Crystal & Space group & Functional & Remark & E_form [eV atom⁻¹] \\
\hline
Cu3 Ir3 V2 & P-4m2 & DFT (PBEsol) & - & -0.12 \\
Ge1 O4 Ti1 & P-421m & DFT (PBE) & - & -2.29 \\
Al1 Co4 Si1 & P-6m2 & DFT (PBEsol) & doubtful & -0.32 \\
ThCoPb & P-62m & PET-OMat-S (machine-learned potential) & - & -0.26 \\